{"compound": "La3Pt2Si4", "space_group": "C2/m", "system": "(110) surface, 7.8 Å film", "method": "LDA", "remark": "doubtful: it includes the strain energy of another functional's geometry", "surface energy [J/m²]": 1.4}